DFT results

| crystal | space group | case | theory | remark | result |
|---|---|---|---|---|---|
| Cd2MgS3 | P6_3mc | - | vdW-DF-cx | doubtful: it includes the strain energy of another functional's geometry | heat of formation -1.00 eV/atom |
| BaSrMg4Ag6 | P6/mmm | (10-10) biaxial strain, ε = +3% | HISS | - | calculated energy band gap 0.00 eV |
| ZrPd3B | Pm-3m | - | LDA | - | V/N 14.5 A^3/atom |
| Mg2Cd4SeSTe4 | C2 | - | r²SCAN | - | conduction-band effective mass 0.12 mₑ |